DFT results

Q: What does r²SCAN-L give for neutral Al on the Zn site in BaZnGa2Al (No. 119) (25-atom supercell)?
A: The density of states within about 0.4 eV of the Fermi energy is 0.302 states/eV per atom.

Q: What does DFT (r2SCAN) give for In substituting for Ga in MnCu2Ga (No. 123) (1 in every 8 substituted)?
A: The density of states within about 0.4 eV of the Fermi energy is 0.377 states/eV per atom, the spin polarization near EF is -0.20 %, the net spin magnetisation per cell is 0.139 μ_B and the maximum local spin moment is 3.701 μ_B.

Q: What does r²SCAN+SOC give for a neutral vacant Al site (next to 8 Al and 2 Rh) in CaRhAl11 (No. 2) (26-atom supercell)?
A: The density of states within about 0.4 eV of the Fermi energy is 0.348 states/eV per atom.

Q: What does HSE06+D3(BJ) give for a 2D sheet of UO2F2 (No. 166) (1 ML)?
A: The calculated minimum direct energy gap is 5.101 eV and the hole conductivity effective mass (directional harmonic mean) is 4.267 mₑ.